Calculated properties

cristobalite-type boron orthophosphate [I$\bar{4}$] by r2SCAN (remark: doubtful) -> shortest P–X distance (X in the first shell) 1.527 angstrom, maximum distance from P to its first-shell neighbors 1.527 angstrom